DFT results

monoclinic thallous selenite (space group Cc) was studied in optB86b-vdW, where its total magnetic moment per atom equals 0.00 μB per atom.

hexagonal Na₂O₆Ta₃ (space group P6̄2m) was studied in r2SCAN+rVV10, for the best-conducting or the mean polarisation, where its photon energy at which the interband ε2 reaches 1 for the best-conducting or the mean polarization equals 0.69 eV and its first plasmon energy Ep (best-conducting or mean polarisation) equals 1.11 eV.

cubic HgMoTi₂ (space group Fm3̄m) was studied in DFT-PBEsol, where its ωln equals 17.4 meV, its clean-limit London penetration depth equals 53 nm, its intrinsic coherence length ξ0 equals 3732 nm, its λ × mean-squared phonon energy equals 166 meV² and its Jd (clean limit) equals 1 MA/cm².

Within DFT-PBEsol, tetragonal H₂Na₂Pt (space group I4/mmm) is found to have a calculated density of 5.75 g cm⁻³ and a DOS at the Fermi level of 0.07 per eV per atom.

rhombohedral Cl₆IrK₃ (space group R3̄) was studied in DFT-r2SCAN, where its computed VBM–CBM gap equals 2.57 eV.

hexagonal BMg₂N₃Zn (space group P6₃/mmc) was studied in r2SCAN+rVV10, where its computed Kane energy EP of the lowest direct interband transition equals 3.04 eV.

Within DFT-PBEsol, the (210) surface plane of cubic BiNb₆Sn (space group Pm3̄) is found to have a work function Φ of 4.17 eV.

tetragonal Al₂CaPd₂ (space group I4/mmm) (wavelength: 633, thickness: 10) was studied in DFT-PBEsol, where its colour coordinate b* equals 23, its metric chroma (C*) equals 23, its total solar absorptance of a smooth, flat surface equals 23 %, its daylight transmittance at a film thickness of 10 nm equals 47 %, its bandwidth of hyperbolic dispersion equals 0.00 eV and its 633 nm reflectivity contrast between light polarizations equals 4 points.

Experimentally, LiH2PO4 (Pna21) has a density of 2.03 g/cm³. orthorhombic monolithium phosphate (space group Pna2₁) was studied in DFT-r2SCAN, where its calculated density equals 2.12 g cm⁻³, its formation energy ΔEcp relative to the most competing phases equals -17 meV per atom and its atomization energy per atom equals 4.58 eV/atom.

PbCN2 (space group Pnma) was studied in DFT-r2SCAN, where its formation energy equals 0.06 eV/atom.

Within DFT-r2SCAN, tetragonal Ga₂ZnZr (space group P4₂/mmc) is found to have a calculated density of 7.45 g cm⁻³, an atomization energy per atom of 3.74 eV/atom and a DOS at the Fermi level of 0.234 per eV per atom.

tetragonal Ba₂BiO₅Sc (space group I4mm) was studied in DFT-r2SCAN, where its computed VBM–CBM gap equals 3.04 eV.